First-principles data

slab model of the monoclinic ZrO2 (011) surface (P21/c, free-standing, 8 cation layers), zero adsorbate coverage; HSE06 on r2SCAN+rVV10 geometries (remark: not checked against measurements; the k-mesh can miss a band edge); electron affinity from the bulk CBM, averaged over both surfaces 1.72 eV
slab model of the orthorhombic Pca21 Hf0.5Zr0.5O2 (001) surface (free-standing, 4 cation layers), polar c axis, alternating Hf/Zr planes, 1 × (F⁻ added to the positive face, O → F on the negative face) per 26 Å² surface cell; one-shot HSE06 on r2SCAN+rVV10 orbitals and geometries (remark: not checked against measurements; the k-mesh can miss a band edge); electron affinity of the P+ face measured from the bulk EC 1.85 eV; χ (bulk CBM, P⁻ surface) 2.87 eV
freestanding HfO2 membrane with (100) faces and 8 cation layers, derived from the tetragonal P42/nmc polymorph, indices referred to a 3.6 × 3.6 × 5.2 Å cell, 1 O adsorbed as peroxide per 37 Å² surface cell on each side; r2SCAN+rVV10 (remark: not checked against measurements; it may have no barrier to the lower form; only metastable; the k-mesh can miss a band edge); electron affinity from the bulk CBM, averaged over both surfaces 1.90 eV